First-principles data

- cesium zinc bismuth arsenide (CsZnBiAs) (space group I4/mmm, #139): r²SCAN+rVV10 shear modulus 13 GPa, Young's modulus 33 GPa
- intermetallic MnGa2Sn (space group P21/c, #14): r²SCAN shear modulus 40 GPa, Young's modulus 100 GPa
- lithium lutetium copper telluride (Li2LuCu2Te4) (space group C2/m, #12): r²SCAN+D4 shear modulus 17 GPa, Young's modulus 43 GPa
- LuY6SbSe7 (space group F-43m, #216): r²SCAN shear modulus 42 GPa, Young's modulus 105 GPa
- Cs6Rb2HfSnO8 (space group P1, #1): r²SCAN shear modulus 9 GPa, Young's modulus 23 GPa
- Se8S (space group C2, #5): r²SCAN+rVV10 shear modulus 11 GPa, Young's modulus 28 GPa
- CsY4BiTe4 (space group R-3m): r²SCAN shear modulus 25 GPa, Young's modulus 63 GPa
- NaCuO2 (space group Cmcm): r²SCAN+U shear modulus 32 GPa, Young's modulus 84 GPa
- nickel manganese fluoride (NiMn2F6) (space group R3, #146): r²SCAN+U shear modulus 23 GPa, Young's modulus 60 GPa
- MoOF4 (molybdenum oxide tetrafluoride) (space group P4/n, #85): r²SCAN shear modulus 9 GPa, Young's modulus 21 GPa
- cubic perovskite BaNbO3: r²SCAN+rVV10 shear modulus 102 GPa, Young's modulus 259 GPa
- ordered In0.5Al0.5TeI (space group Pc, #7): r²SCAN+rVV10 shear modulus 11 GPa, Young's modulus 27 GPa
- Hg3As2S6 (space group P-3, #147): r²SCAN+rVV10 shear modulus 9 GPa, Young's modulus 22 GPa
- Cd5P2I4 (space group P31m): r²SCAN+rVV10 shear modulus 10 GPa, Young's modulus 26 GPa
- elpasolite-type K2LiFeF6 (space group Fm-3m): r²SCAN shear modulus 31 GPa, Young's modulus 78 GPa
- CsBaSb (space group Pnma): r²SCAN shear modulus 8 GPa, Young's modulus 21 GPa